Simulation summary

Within r2SCAN, HfV26C27 (Fm-3m) is found to have a volume of 9.0 Å³/atom.
Within r2SCAN, Al5FeHf2Ir3Os6Ta2Zr(20-1) surface (No. 1) (spin polarisation off) (remark: may be polar) is found to have a surface energy of 2.80 J/m2.
Be4NaP3(021) surface (No. 63) was studied in r2SCAN, where its surface energy equals 0.57 J/m2.
Within r2SCAN, B3Zr2 (No. 63) is found to have a shear modulus of 186 GPa and a Young's modulus of 431 GPa.
F6InLiRb2 (No. 225) was studied in r2SCAN, where its hole self-trapping energy equals 1.56 eV and its depth of the self-trapped hole's level equals 4.42 eV.
Bi3O5Rb (No. 14) was studied in r2SCAN, where its net magnetic moment equals 0.00 μB/atom.
Within r²SCAN+rVV10, Ag14Cd6GaGdSe14Sn6Te14 (No. 5) is found to have a bulk modulus of 44 GPa.
Interstitial H in Dy3NiPd (C2/m) was studied in r2SCAN (remark: 4f moments left out), where its binding energy of one added H atom equals 1.01 eV, its volume that one added H atom takes up equals 2.1 Å³ and its change of the cell's net moment with one H atom added equals -0.74 μB.
Si9Tl (No. 166) (spin polarisation off) was studied in r²SCAN+rVV10, where its formation energy equals 0.05 eV/atom.
Within r2SCAN, Pt3Si (No. 82) is found to have a volume of 14.7 Å³/atom.
Within r²SCAN+rVV10, B4Cs3In4N4 (No. 187) is found to have an energy above competing phases of 76 meV/atom and a states at Fermi level of 0.48 per eV per atom.
Within r²SCAN+rVV10, Cs2Pd3Te4 (No. 69) is found to have a volume of 32.8 Å³/atom.
Within r²SCAN+rVV10, NaLiMgSiTe4 (I-4) is found to have a net magnetic moment of 0.00 μB/atom.
Within r2SCAN, Al2CsLa4Si8 (No. 164) is found to have a calculated band gap of 0.00 eV.
Within r2SCAN, Ba3S7SnTi(11-20) surface (No. 173) is found to have an ionization energy of 3.79 eV.
Within r²SCAN+rVV10, Cs2HgS4Sn (No. 2) is found to have a volume of 33.3 Å³/atom.